Crystal	Symmetry	Functional	ΔEf [eV/atom]
Pt2Ni3	I4/mmm	SevenNet-0 (machine-learned potential)	0.09